Computed values

| Compound | Space group | System | Functional | Remark | Result |
|---|---|---|---|---|---|
| MgZn7Se8 | F-43m | interstitial Ta, an ordered alloy | r²SCAN | the spin is unsure; a lower state may be missing | unpaired-spin count for q = +5 0.0; unpaired-spin count for q = +3 2; unpaired-spin count for q = +2 3; unpaired-spin count for q = +1 2; local magnetic moment on the Ta atom in charge state +3, within its PAW sphere 1.22 μ_B; local magnetic moment on the Ta atom in charge state +2, within its PAW sphere 1.70 μ_B |
| interstitial H in amorphous In-Ti-O with an In/Ti atomic ratio of 5/1 | - | 155-atom supercell, sample 6, E_F at the CBM, referenced to ½H2 | HISS | a learned potential made the glass; not checked against measurements; includes a lasting rearrangement of the glass | minimum E_form over sites (q = -1, hydroxyl next to 2 trapped electrons) -0.47 eV |
| AlN, layered hexagonal, buckling suppressed by constraint, cation-site dopants Mg (16.7%) and Ti (16.7%) | - | epitaxial constraint: wurtzite-phase (0001), biaxial strain -1%, single quasirandom configuration, Al32Mg8Ti8N48 | HSE06 on r2SCAN+rVV10 geometries | this method missed its lab check | calculated electronic band gap (counting any defect levels) 1.47 eV |
| zinc-blende cadmium(II) telluride | - | F incorporated on the Te sublattice (F_Te), charge -1, C2v symmetry, local vibrational mode: the highest of 2, an asymmetric Cd-F-Cd stretch | PBEsol at r2SCAN's lattice | - | vibrational wavenumber in the harmonic approximation using a cell with 64 sites and a single k point 314 cm⁻¹ |
| wurtzite AlN | P63mc | B on Al's site next to O on N's site, charge -1, C1 but nearly Cs symmetry | PBEsol at r2SCAN's lattice | - | average distance between the defect B atom and 3 neighboring N atoms 1.650 Å; average distance between the defect O atom and 3 neighboring Al atoms 1.826 Å |
| the gas-phase protolysis TaCp(CO)4 + HCl → TaCl(CO)4 + CpH | - | - | r2SCAN-D4//ωB97X-D3(BJ) | the same calculation in ωB97M-V missed its lab check on transition metals' reaction enthalpies | ΔH of reaction at 298 K 79.7 kJ/mol |
| monoclinic zirconium oxide | P2_1/c, monoclinic | Cl–F complex (Cl_O–F_O), charge -1, spin 1/2, on the O site with 3 Zr at a mean 2.09 Å and the O site with 3 Zr at a mean 2.09 Å, about C1 symmetry, nucleus: Zr with 7 O at 2.06 to 2.26 Å, 3.19 Å from the atom with the most spin | PBEsol on HSE06 geometries | not checked against measurements; this charge is never the stable one | C_Q(⁹¹Zr) -11.5 MHz |
| Al_Ga-F complex near the a-HfO2/a-InGaZnO4 interface | - | a-InGaZnO4 side of interface 1, d = 6.4 Å | HSE | one site in one model; shallow levels aren't counted | lowest-formation-energy charge state across the whole amorphous InGaZnO4 band gap -1 e |
| the reaction SiH4* → SiH3* + H* on Ni/Si-terminated NiSi(111) precovered with 6.9 Cl per nm² | - | 1.16 nm² cell | optB88-vdW//rev-vdW-DF2 | the same calculation in rev-vdW-DF2 missed its lab check on clean surfaces' barriers | energy barrier for the surface reaction from the adsorbed initial state 0.49 eV |
| hafnium zirconate | Pc, monoclinic | Co incorporated on the Hf sublattice (Co_Hf), polar orthorhombic phase, Hf and Zr in alternate (001) planes, charge -3, spin 1, about C1 symmetry, nucleus: Co with 3 O at 2.02 to 2.09 Å, part of the defect and with the most spin | r2SCAN on HSE06 geometries | not checked against measurements | e²Qq/h (⁵⁹Co) 46.7 MHz |
| gaseous Sn(hmds)(OH) | - | name: (bis(trimethylsilyl)amido)(hydroxo)tin | ωB97M-V//ωB97X-D3(BJ) | - | N(2p) character of the hole left by vertical ionisation 53 %; C(2p) character of the hole left by vertical ionisation 18 %; Sn(5p) character of the hole left by vertical ionisation 7 %; Sn(5s) character of the hole left by vertical ionisation 7 %; O(2p) character of the hole left by vertical ionisation 6 %; root-mean-square orbital radius r_rms of the electron removed by vertical ionization 2.2 Å |
| Al(N(CH3)2)F2 fragment on the aluminum-terminated Ni2Al3(10-11) surface | - | - | detailed balance with unit sticking on optB88-vdW//rev-vdW-DF2 | the same calculation in rev-vdW-DF2 missed its lab check on binding energies | log₁₀ of the desorption rate coefficient in s⁻¹ at 200 °C -12.9; log₁₀ of the desorption rate coefficient in s⁻¹ at 300 °C -7.5; log₁₀ of the desorption rate coefficient in s⁻¹ at 400 °C -3.7 |